According to ωB97M-V//r2SCAN+rVV10, the reaction Hf(SCH3)* + F* + CH3SH(g) → Hf(SCH3)2* + HF(g) at a top Hf atom (originally bonded to 6 F; already out on the surface, 6.3 Å from its lattice site) on fluorinated monoclinic HfO<sub>2</sub>(-111) surface at a F coverage of 18.3 nm⁻² (with surface reconstruction, 1.31 nm² surface cell) (remark: not checked against measurements; includes a rearrangement of the surface; the surface has many rebuilt forms, and lower ones may exist; the surface is metastable, as it has a lower form) has a reaction energy of the ligand's uptake of -0.11 eV.
At the r2SCAN+rVV10 level, the reaction La(NMe2)2* + Cl* + HNMe2(g) → La(NMe2)3* + HCl(g) at a top La atom (originally bonded to 8 Cl) on (10-10) surface of LaCl<sub>3</sub> (1.96 nm² surface cell) (remark: not checked against measurements; a state may be metastable) shows a reaction energy of the ligand's uptake of 1.96 eV.
At the RPBE//r2SCAN+rVV10 level, the reaction Al* + F* + C2H6(g) → Al(C2H5)* + HF(g) at a top Al atom (originally bonded to 5 F) on α-AlF<sub>3</sub> (11-20) surface (1.39 nm² surface cell) (remark: not checked against measurements) shows a reaction energy of the ligand's uptake of 2.05 eV.
According to rev-vdW-DF2//r2SCAN+rVV10, the reaction Sn* + CO(g) → Sn(CO)* at a top Sn atom (originally bonded to 5 O and 1 F) on fluorinated rutile SnO2(110), with 9.3 F per nm² (1.29 nm² cell) (remark: not checked against measurements; a state may be metastable; sensitive to the slab's thickness) has a reaction energy of the ligand's uptake of 1.22 eV.
At the rev-vdW-DF2//r2SCAN+rVV10 level, the reaction Y* + CO(g) → Y(CO)* at a top Y atom (originally bonded to 8 F) on (010) surface of YF<sub>3</sub> (1.66 nm² surface cell) (remark: not checked against measurements) shows a reaction energy of the ligand's uptake of -0.38 eV.
According to HSE06-D3(BJ)//r2SCAN+rVV10, the reaction Hf* + N2H4(g) → Hf(N2H4)* at a top Hf atom (originally bonded to 6 F) on (100) surface of HfF<sub>4</sub> (1.52 nm² surface cell) (remark: not checked against measurements) has a reaction energy of the ligand's uptake of -1.82 eV.
At the RPBE//r2SCAN+rVV10 level, the reaction Sc* + F* + CH3COOH(g) → Sc(CH3COO)* + HF(g) at a top Sc atom (originally bonded to 5 F) on fivefold-coordinated site on ScF<sub>3</sub>(100) (1.62 nm² surface cell) (remark: not checked against measurements; includes a rearrangement of the surface) shows a reaction energy of the ligand's uptake of -0.24 eV.
According to rev-vdW-DF2//r2SCAN+rVV10, the reaction Hf(C2H5)2* + F* + C2H6(g) → Hf(C2H5)3* + HF(g) at a top Hf atom (originally bonded to 6 F) on a-HfOF<sub>2</sub> (1.39 nm² surface cell) (remark: not checked against measurements; one site of one small amorphous model) has a reaction energy of the ligand's uptake of 2.72 eV.